We ran ωB97M-V/SMD//B3LYP-D4 on the intermediate in the aqueous oxidation of the Ge-Si bond of Ge(OH)2-Si on an edge of a ten-atom cage cut from silicon and capped with H, as on a (100) face, with Si elsewhere (a cluster model of SiGe) by HO2⁻ (3 further explicit waters, etchant at 1 mol/L, multistep oxidation; at this point: with the bond whole) and found that its Ge-Si WBO (bond to leaving group) is 0.46, its charge of the central Ge in Knizia's intrinsic atomic orbital scheme is 0.60 e and its IAO charge q(Si) of the leaving atom is 0.51 e. When Ca+Si co-substituted rocksalt Al0.67Sc0.33N (cation-site fractions: 8.33% Ca, 8.33% Si) (zero stress, one Al24Sc16Si4Ca4N48 special quasirandom structure (SQS)) is calculated with r2SCAN+rVV10 (remark: not checked against measurements), the a-axis lattice constant is 4.283 angstrom. We ran r2SCAN+rVV10 on the band of the O-H stretch of hydrogen-bonded OH bonded to Si (the lower in wavenumber of 2 such; one mode per cell) at the reacting site before the step Sn-O-H* + HfCl4 → Sn-O-HfCl3* + HCl (earlier: SnCl4 binds at O-H and loses Cl as HCl, then H2O replaces the grafted group's Cl with OH, releasing HCl (three times)) on α-cristobalite SiO2(101) surface with 4.9 single silanol groups per nm² (lateral cell size 1.6 nm²) and found that its average length of the bonds undergoing the stretching vibration is 0.982 angstrom, its bond-projected interatomic force constant in Cartesian coordinates is 39.7 eV/Å² and its hydrogen-bonding distance r(H···O) is 1.77 angstrom. We ran RPBE on rescaled rev-vdW-DF2 geometries on interstitial B beneath the Si-terminated C49-TiSi2(021) surface (axes a < c < b, 1.2 B atoms/nm², most stable site up to 2.37 Å deep) (remark: the same calculation in rev-vdW-DF2 missed its lab check on pure metals; the real surface would probably be partly covered by its own adatoms; metastable, as a structure with a displaced host atom lies lower) and found that its B absorption energy E_abs referenced to gas-phase BH3 − 3/2 H2 (negative values are exothermic) is 0.65 eV and its relative energy vs. surface B is 1.19 eV. We ran HSE06 hybrid DFT on an Al–F defect pair (Al_{Ga}–F_{N}) in wurtzite gallium nitride (P6_3mc) (charge +1, spin 1/2, about Cs symmetry, nucleus: N with 4 Ga at 1.94 Å, 1.94 Å from the atom with the most spin) (remark: this charge is never the stable one) and found that its ¹⁴N A-tensor eigenvalue of smallest magnitude is 28.2 MHz, its ¹⁴N principal hyperfine coupling constant (middle by magnitude) is 28.5 MHz, its largest-magnitude principal component of the nitrogen-14 hyperfine interaction is 39.1 MHz and its core-polarization correction to the ¹⁴N Fermi-contact hyperfine coupling is -3.04 MHz. We ran r2SCAN+rVV10 on a ZrSSe/SnSe2 stack with the upper layer slid 5/12 of the long diagonal away from AbC CbA stacking, ZrSSe uppermost in S-Zr-Se order from the bottom (sites lettered from the bottom, anions upper-case, strained to a shared lattice, AbC AcB at 1/3) (remark: not checked against measurements) and found that its energy difference relative to the AbC AcB stacking configuration is 5.51 meV per unit cell, its interlayer gap Δz between the interfacial atomic planes is 3.199 angstrom and its potential step (top vacuum minus bottom vacuum) is -110.5 mV. When an O atom (bonded to 4 Zr at 2.07 to 2.78 Å; 3.1 Å from the defect's centre; 5.9 Å into the amorphous ZrO2 from the other interface) at an O vacancy (charge +2; 5.7 Å into the amorphous ZrO2 from the interface) in a stack of amorphous ZrO2 on amorphous Al2O3 is calculated with PBEsol ΔSCF on HSE06 geometries (remark: atoms' shifts narrowly missed their lab check; one small model of the interface; includes a wider rearrangement of the stack), the ΔBE(O 1s) vs. the interior mean of defect-free amorphous ZrO2 is 0.56 eV, the initial-state O 1s CLS vs. the mean line of the defect-free a-ZrO2 interior is 0.56 eV and the final-state shift ΔE_FS(O 1s) vs. the mean line inside a-ZrO2 without the defect is 0.00 eV. When an N atom (bonded to 2 C, and to Pt of the surface) of intact adsorbed pyridine on bare Pt(111) surface (adsorbate coverage of 0.94 per nm²) is calculated with r2SCAN ΔSCF on r2SCAN+rVV10 geometries (remark: its lab check passed, but had no case like this), the N 1s binding energy (referenced to the Fermi level, calibrated to one measured line) is 397.88 eV.